DFT results

With r2SCAN meta-GGA, we obtain for Sn-site Cr (CrSn) in ilmenite-type manganese metastannate (1 in 8) a lattice constant a of 5.317 Å, a c-axis length of 14.38 Å, a doped-site bond distance d_avg, averaged over the 6 nearest neighbours of 2.004 Å and a relative change in mean atomic volume of -2.369 %. Calculations on Cu substituting for Zn in MgHgZn2Te4 (P-4m2) (1 in 8) with DFT (PBE) yield a lattice constant a of 4.466 Å, a c-axis length of 12.91 Å, a doped-site bond distance d_avg, averaged over the 4 nearest neighbours of 2.614 Å and a relative change in mean atomic volume of -0.979 %. Calculations on a two-dimensional crystal of boron nitride with DFT (PBE) yield a lattice constant a of 2.512 Å and a geometric thickness (center to center of the outermost atoms) of 0.000 Å. With DFT (PBEsol), we obtain for Zn-site In (InZn) (site 1 of 2) in ordered Mg0.5Zn0.5O (P3m1, No. 156) (1 in 8) a lattice constant a of 3.288 Å, a c-axis length of 10.42 Å, a doped-site bond distance d_avg, averaged over the 4 nearest neighbours of 2.099 Å and a relative change in mean atomic volume of 2.821 %. With PBE+D3(BJ), we obtain for TaW2MoS8 (Pmm2, No. 25) a lattice constant a of 3.193 Å, a b lattice parameter of 11.98 Å and a c-axis length of 5.535 Å. Calculations on a sheet of CdSn3O4 with DFT (PBE) yield a lattice constant a of 4.249 Å, a b lattice parameter of 7.425 Å and a geometric thickness (center to center of the outermost atoms) of 2.299 Å. With DFT (PBE), we obtain for a (001) thin film of silicon(IV) oxide (about 9 Å thick) a lattice constant a of 7.176 Å, a b lattice parameter of 7.176 Å, a mean nearest-neighbor separation of 1.607 Å and a geometric thickness (center to center of the outermost atoms) of 8.114 Å. Calculations on Mg-site Na (NaMg) in ilmenite-type magnesium metastannate (R-3, No. 148) (1 in 8) with DFT (PBEsol) yield a lattice constant a of 5.306 Å, a c-axis length of 14.19 Å, a doped-site bond distance d_avg, averaged over the 6 nearest neighbours of 2.288 Å and a relative change in mean atomic volume of 1.696 %. With PBE+D3(BJ), we obtain for S-site Cl (ClS) (site 3 of 4) in HfZrTi2S8 (P2/m, No. 10) (6.25% Cl) a lattice constant a of 6.033 Å, a b lattice parameter of 3.483 Å, a c-axis length of 11.34 Å, a doped-site bond distance d_avg, averaged over the 3 nearest neighbours of 2.613 Å and a relative change in mean atomic volume of -0.215 %. With rev-vdW-DF2, we obtain for Mo-site Sb (SbMo) in TiMoTe4 (P-6m2, No. 187) (1 in 4) a lattice constant a of 3.729 Å, a c-axis length of 13.54 Å, a doped-site bond distance d_avg, averaged over the 6 nearest neighbours of 2.965 Å and a relative change in mean atomic volume of 4.211 %. Calculations on HfSn3S8 (R-3m, No. 166) with DFT (PBE) yield a lattice constant a of 7.469 Å and a c-axis length of 18.12 Å. With DFT (PBE), we obtain for Sn-site Al (AlSn) in a sheet of SnMgTiTe4 (1 in 4) a lattice constant a of 4.084 Å, a geometric thickness (center to center of the outermost atoms) of 11.11 Å, a doped-site bond distance d_avg, averaged over the 3 nearest neighbours of 2.816 Å and a per-atom area change ΔA/A0 of -1.228 %.